crystal; space group; observed; functional; result
AlCH; P4/nmm; -; r²SCAN+rVV10; "ρ 2.04 g/cc; ΔE vs. competing phases 143 meV atom⁻¹; E_coh 4.69 eV/atom"
Na2SnGeI3Br3; R3; -; r²SCAN+rVV10; "ρ 4.19 g/cc; ΔE vs. competing phases 68 meV atom⁻¹; E_coh 2.81 eV/atom"
RbErO2; R-3m; -; r²SCAN0; ρ 7.21 g/cc
LiAlS2; P-4m2; -; r²SCAN; "ρ 2.09 g/cc; ΔE vs. competing phases 25 meV atom⁻¹; E_coh 4.22 eV/atom"
PbSnS2; R-3m; PbSnS2 (teallite, Pnma): density 6.36 g/cm³; r²SCAN; "ρ 6.31 g/cc; ΔE vs. competing phases 53 meV atom⁻¹; E_coh 3.50 eV/atom"
ScPd2Au; P4/mmm; -; r²SCAN+rVV10; "ρ 11.79 g/cc; ΔE vs. competing phases -14 meV atom⁻¹; E_coh 5.10 eV/atom; Fermi-level density of states 0.18 per eV per atom"
Li5Ga2Al2; P-3m1; -; PBEsol; "ρ 2.77 g/cc; ΔE vs. competing phases 9 meV atom⁻¹; Fermi-level density of states 0.13 per eV per atom"
Ti6Sn7O26; P21; -; r²SCAN; "ρ 5.75 g/cc; ΔE vs. competing phases 17 meV atom⁻¹; E_coh 5.72 eV/atom"